formula  symmetry  method  result
LaGaTe2  P2_1/m, monoclinic  r2SCAN+rVV10  average on-site force constant of La 97 N/m; average on-site force constant of Ga 54 N/m; average on-site force constant of Te 79 N/m
Sr3CoScO6  R-3c  r2SCAN+U  average on-site force constant of Sr 136 N/m; average on-site force constant of Co 443 N/m; average on-site force constant of Sc 288 N/m; average on-site force constant of O 172 N/m
Sr2PdScO6  P2_1/c, monoclinic  r2SCAN meta-GGA  average on-site force constant of Sr 83 N/m; average on-site force constant of Pd 619 N/m; average on-site force constant of Sc 194 N/m; average on-site force constant of O 167 N/m
cubic perovskite RbPdF3  -  r2SCAN meta-GGA  average on-site force constant of Rb 32 N/m; average on-site force constant of Pd 254 N/m; average on-site force constant of F 79 N/m
AgCd2GaO4  I-42m, tetragonal  r2SCAN meta-GGA  average on-site force constant of Ag 43 N/m; average on-site force constant of Cd 144 N/m; average on-site force constant of Ga 355 N/m; average on-site force constant of O 189 N/m
PtScTaO6  P4_2nm, tetragonal  r2SCAN meta-GGA  average on-site force constant of Pt 657 N/m; average on-site force constant of Sc 231 N/m; average on-site force constant of Ta 441 N/m; average on-site force constant of O 241 N/m
Na2CeS3  C2/m, monoclinic  r2SCAN meta-GGA  average on-site force constant of Na 31 N/m; average on-site force constant of Ce 182 N/m; average on-site force constant of S 83 N/m
V2OF5  P1, triclinic  r2SCAN+U  average on-site force constant of V 421 N/m; average on-site force constant of O 238 N/m; average on-site force constant of F 127 N/m
K2S3O6  Pnma, orthorhombic  r2SCAN meta-GGA  average on-site force constant of K 33 N/m; average on-site force constant of S 809 N/m; average on-site force constant of O 365 N/m
Rb2LiVO4  Cmc2_1, orthorhombic  r2SCAN meta-GGA  average on-site force constant of Rb 37 N/m; average on-site force constant of Li 87 N/m; average on-site force constant of V 834 N/m; average on-site force constant of O 224 N/m
Ba4MnSn3O12  Im-3m, cubic  r2SCAN+U  average on-site force constant of Ba 125 N/m; average on-site force constant of Mn 301 N/m; average on-site force constant of Sn 404 N/m; average on-site force constant of O 161 N/m
Nb5Si3  I4/mcm, tetragonal  r2SCAN meta-GGA  average on-site force constant of Nb 211 N/m; average on-site force constant of Si 182 N/m
SrZnAsF  P4/nmm  r2SCAN meta-GGA  average on-site force constant of Sr 95 N/m; average on-site force constant of Zn 74 N/m; average on-site force constant of As 113 N/m; average on-site force constant of F 74 N/m
LiTi2(PO4)3  R-3c  r2SCAN meta-GGA  average on-site force constant of Li 21 N/m; average on-site force constant of Ti 398 N/m; average on-site force constant of P 981 N/m; average on-site force constant of O 351 N/m
Ag2SO3  P2_1/c, monoclinic  r2SCAN meta-GGA  average on-site force constant of Ag 66 N/m; average on-site force constant of S 737 N/m; average on-site force constant of O 270 N/m
In5P3S3  Pmm2, orthorhombic  r2SCAN+rVV10  average on-site force constant of In 153 N/m; average on-site force constant of P 177 N/m; average on-site force constant of S 119 N/m
scheelite-type ZrSiO4  -  r2SCAN meta-GGA  average on-site force constant of Zr 354 N/m; average on-site force constant of Si 627 N/m; average on-site force constant of O 305 N/m
HfNbO4  I41md  r2SCAN meta-GGA  average on-site force constant of Hf 315 N/m; average on-site force constant of Nb 301 N/m; average on-site force constant of O 187 N/m
Na4RuH6  R-3c, rhombohedral  r2SCAN meta-GGA  average on-site force constant of Na 45 N/m; average on-site force constant of Ru 392 N/m; average on-site force constant of H 67 N/m
CaBiGaB2O7  Cmm2  r2SCAN meta-GGA  average on-site force constant of Ca 132 N/m; average on-site force constant of Bi 184 N/m; average on-site force constant of Ga 391 N/m; average on-site force constant of B 437 N/m; average on-site force constant of O 287 N/m
YCo4B  P6/mmm  r2SCAN meta-GGA  average on-site force constant of Y 122 N/m; average on-site force constant of Co 157 N/m; average on-site force constant of B 167 N/m
Sn2S3  P2_1/m, monoclinic  r2SCAN+rVV10  average on-site force constant of Sn 116 N/m; average on-site force constant of S 102 N/m
AlSnSbO6  P-31c, trigonal  r2SCAN meta-GGA  average on-site force constant of Al 320 N/m; average on-site force constant of Sn 358 N/m; average on-site force constant of Sb 643 N/m; average on-site force constant of O 263 N/m
In3O3N  R-3m, rhombohedral  r2SCAN meta-GGA  average on-site force constant of In 248 N/m; average on-site force constant of O 163 N/m; average on-site force constant of N 262 N/m
Ag2CuPS4  I-4, tetragonal  r2SCAN meta-GGA  average on-site force constant of Ag 43 N/m; average on-site force constant of Cu 63 N/m; average on-site force constant of P 303 N/m; average on-site force constant of S 150 N/m
Zn2Sc2O5  R3m, rhombohedral  r2SCAN meta-GGA  average on-site force constant of Zn 150 N/m; average on-site force constant of Sc 286 N/m; average on-site force constant of O 192 N/m
CaMnOSe  Cmc21  r2SCAN meta-GGA  average on-site force constant of Ca 97 N/m; average on-site force constant of Mn 142 N/m; average on-site force constant of O 158 N/m; average on-site force constant of Se 96 N/m
SrRuO3  Pnma, orthorhombic  r2SCAN meta-GGA  average on-site force constant of Sr 107 N/m; average on-site force constant of Ru 407 N/m; average on-site force constant of O 160 N/m
HfZrO4  Cmmm  r2SCAN meta-GGA  average on-site force constant of Hf 335 N/m; average on-site force constant of Zr 328 N/m; average on-site force constant of O 204 N/m
ZrAuIn  F-43m, cubic  r2SCAN meta-GGA  average on-site force constant of Zr 157 N/m; average on-site force constant of Au 165 N/m; average on-site force constant of In 127 N/m
MgZnMn2O6  R3, rhombohedral  r2SCAN+U  average on-site force constant of Mg 164 N/m; average on-site force constant of Zn 148 N/m; average on-site force constant of Mn 474 N/m; average on-site force constant of O 238 N/m
NiSn(BO3)2  R-3, rhombohedral  r2SCAN+U  average on-site force constant of Ni 183 N/m; average on-site force constant of Sn 421 N/m; average on-site force constant of B 625 N/m; average on-site force constant of O 355 N/m